Calculated properties

2D Al2Te3 monolayer of the α-In2Se3 structure type, homogeneous polarization reversal with the lattice held fixed by r2SCAN+rVV10 (remark: not checked against measurements) → polarisation reversal barrier 141.88 meV per 5-atom cell
an α-In2Se3-type monolayer of Al2SeTe2 (Te-Al-Se-Al-Te from the bottom), uniform polarization reversal at fixed lattice by HSE06 on r2SCAN+rVV10 geometries (remark: not checked against measurements; not at this method's own saddle) → polarisation reversal barrier 116.23 meV per 5-atom cell
α-In2Se3-type monolayer GaInSe3 (Se-Ga-Se-In-Se, bottom to top), uniform polarization switching, lattice not relaxed along the path, polar form with fourfold metal below by r²SCAN (remark: not checked against measurements) → switching barrier from the polar form 476.76 meV per 5-atom cell, reverse switching barrier (reversed → polar) 8.69 meV per 5-atom cell